B7N2P2As3 (Cm) was studied in HSE06 hybrid DFT, where its volume equals 11 Å³ per atom.
Within DFT (PBEsol), Na4MgSi2Se6 (C2, no. 5) (uniaxial [100] strain of -2%) is found to have a volume of 23 Å³ per atom.